Computed values

Task: estimate the r2SCAN meta-GGA result for orthorhombic Ti-Nb-Mo compound TiNbMo₄ (space group Cmmm).
Answer: calculated Eg 0.00 eV

Q: What does HSE06 hybrid DFT give for triclinic CrLi₄O₁₂Po₂Sb (space group P1)?
A: The calculated Eg is 1.00 eV.

In experiments on O2Si (phase not stated), the band gap is 9.0 eV (indirect).
Q: What does r2SCAN meta-GGA give for tetragonal O₂Si (space group I4/mmm)?
A: The calculated Eg is 6.26 eV.

Task: estimate the r2SCAN+U result for UCmO4 (space group R-3m).
Answer: calculated Eg 1.36 eV